DFT results

Formula, Symmetry, Case, Theory, Remark, Result
tetragonal BeCu2Cl4, "I-42m, tetragonal", -, M06-SX, -, hole effective mass (harmonic mean over directions) 1.649 mₑ
YBiSb4O8BrCl, I4mm, -, DFT (r2SCAN), -, "hole effective mass (harmonic mean over directions) 0.779 mₑ; Hill shear modulus 42.86 GPa; VRH Young's modulus 109.0 GPa; E_mix (ref. Bi2Sb4O8BrCl and Y2Sb4O8BrCl, both I4/mmm) 3.603 meV per atom; ν_VRH 0.271; polycrystalline longitudinal sound velocity 4.568 km/s"
monoclinic CaMgTaN3, "P21/m, monoclinic", -, r2SCAN-L, -, hole effective mass (harmonic mean over directions) 0.848 mₑ
monoclinic Y2AlGaO6, "P21/c, monoclinic", -, DFT-PBEsol, -, "hole effective mass (harmonic mean over directions) 1.148 mₑ; E_mix (ref. YGaO3 and YAlO3, both Pnma) 3.837 meV per atom"
monoclinic TeSe2, "C2, monoclinic", "2D slab, 1 monolayer", r2SCAN+D3(BJ)+SOC, -, hole effective mass (harmonic mean over directions) 1.034 mₑ
triclinic Na3Cu3P2Se7S, "P1, triclinic", -, DFT (r2SCAN), doubtful, hole effective mass (harmonic mean over directions) 0.926 mₑ
monoclinic Ga2Si2O7, "C2/m, monoclinic", -, DFT-PBEsol, -, hole effective mass (harmonic mean over directions) 1.537 mₑ; Hill shear modulus 60.71 GPa; VRH Young's modulus 164.2 GPa; Γ-point frequency of the computational cell's topmost phonon branch 1197 cm⁻¹; ν_VRH 0.352; polycrystalline longitudinal sound velocity 7.726 km/s
AlSiO3, P-31m, -, rSCAN, -, hole effective mass (harmonic mean over directions) 0.850 mₑ